DFT results

crystal	system	functional	remark	result
clean Cu(111)	band of the symmetric C-H stretch of CH3 bonded to Si (3 modes per cell) at the reacting site after the step SiMe3(NMe2) → SiMe3* + NMe2*, 0.9 nm² cell	r2SCAN+rVV10	not checked against measurements; the product may have lower forms	infrared band strength per cell for out-of-plane polarisation 27 km/mol
hydroxylated monoclinic HfO₂(-111) with terminal and bridging OH densities of 2.3 and 2.3 nm⁻² respectively	band of the Mo-Cl stretch of Cl bonded to Mo (mixed with the Hf-O stretch of O bonded to Hf and Mo; one mode per cell) at the reacting site before the step O-MoO2Cl* + H2O → O-MoO2(OH)* + HCl (earlier: MoO2Cl2 binds at O-H and loses Cl as HCl), 1.3 nm² cell	rev-vdW-DF2	not checked against measurements	infrared band strength per cell for out-of-plane polarisation 3.4 km/mol
amorphous InGaZnO₄ surface model (OH coverage = 6.9 nm⁻²)	band of the Ga-O stretch of OH bonded to Ga (the higher in wavenumber of 2 such; one mode per cell) at the reacting site before the step O-H* + MoO2Cl2 → O-MoO2Cl* + HCl, 1.2 nm² cell	rev-vdW-DF2	not checked against measurements; one small patch, and a learned potential made the glass	infrared band strength per cell for out-of-plane polarisation 24 km/mol
α-cristobalite SiO2(101) with 4.9 single silanols per nm²	band of the O-H stretch of weakly hydrogen-bonded OH bonded to Ru and Si (one mode per cell) at the reacting site after the step O-H* + Ru(EtCp)(dmpd) → O-Ru(dmpd)* + EtCpH (dmpd = 2,4-dimethylpentadienyl), 1.6 nm² cell	r2SCAN+rVV10	not checked against measurements; the product may have lower forms	infrared band strength per cell for out-of-plane polarisation 4.1 km/mol
clean Mo(110)	band of the antisymmetric W-F stretch of F bonded to Mo and W (the lower in wavenumber of 2 such; one mode per cell) at the reacting site before the step WF4* → WF3* + F* (earlier: WF6 dissociates at its bond to F, then the fragment gives F to the face), 1.1 nm² cell	r2SCAN+rVV10	not checked against measurements	infrared band strength per cell for out-of-plane polarisation 0.5 km/mol
clean β-Si₃N₄(0001) surface	band of the rock of CH3 bonded to C (mixed with the rock of CH2 bonded to C and N; the 3rd highest in wavenumber of 3 such; one mode per cell) at the reacting site after the step Hf(NEtMe)4 → Hf(NEtMe)3* + NEtMe*, 1.5 nm² cell	DFT (PBEsol)	not checked against measurements; the product may have lower forms; rough, from few k-points	IR band intensity per simulation cell (sum over both field directions parallel to the surface) 1.7 km/mol
bare buckled-dimer Ge(100)-p(2×2) surface	band of the symmetric C-H stretch of CH3 bonded to N (5 modes per cell) at the reacting site after the step Hf(NMe2)4 → Hf(NMe2)3* + NMe2*, 1.3 nm² cell	rev-vdW-DF2	not checked against measurements; the product may have lower forms	infrared band strength per cell for out-of-plane polarisation 100 km/mol
(001) face of silicon (2×1 structure, rest of the surface covered with H)	band of the antisymmetric deformation of SiH3 bonded to Ge (mixed with the antisymmetric deformation of SiH3 bonded to Si; 2 modes per cell) at the reacting site after the step Si2H6(g) → SiH3* + SiH3* (at the two atoms of one dimer (bare Si and bare Ge)), 2.4 nm² cell	rev-vdW-DF2	not checked against measurements; the product may have lower forms	infrared band strength per cell for out-of-plane polarisation 0.8 km/mol
otherwise clean Si0.75Ge0.25(001)-2×1	band of the Si-Cl stretch of Cl bonded to Si (one mode per cell) at the reacting site before the step Cl* + H* → HCl(g) (at the two atoms of one dimer (Si-Cl and Si-H)), 2.4 nm² cell	r2SCAN+rVV10	not checked against measurements	infrared band strength per cell for out-of-plane polarisation 24 km/mol
clean Ru(0001)	band of the C-H stretch of CH bonded to two C and N (2 modes per cell) at the reacting site after the step SiH3(NiPr2) → SiH3* + NiPr2*, 1.0 nm² cell	DFT (PBEsol)	not checked against measurements; the product may have lower forms	infrared band strength per cell for out-of-plane polarisation 38 km/mol
hydroxylated (001)-oriented monoclinic ZrO₂ surface with 7.5 × 10¹⁴ bridging OH/cm²	band of the O-H stretch of hydrogen-bonded OH bonded to two Zr (the higher in wavenumber of 2 such; one mode per cell) at the reacting site after the step O-H* + MoO2Cl2 → O-MoO2Cl* + HCl, 1.1 nm² cell	DFT (PBEsol)	not checked against measurements; the product may have lower forms	infrared band strength per cell for out-of-plane polarisation 1.3 km/mol
hydroxylated alpha-Al₂O₃ (0001) carrying 15.3 × 10¹⁴ bridging OH/cm²	band of the bend of OH bonded to two Al (the 3rd highest in wavenumber of 3 such; one mode per cell) at the reacting site after the step O-SiMe3* + Al2Me6 → O-Al2Me5* + SiMe4 (earlier: SiMe3(NMe2) binds at O-H and loses NMe2 as HNMe2), 1.4 nm² cell	DFT (PBEsol)	not checked against measurements; the product may have lower forms; less sure, as it couples to atoms that were held; rough, from few k-points	IR band intensity per simulation cell (sum over both field directions parallel to the surface) 240 km/mol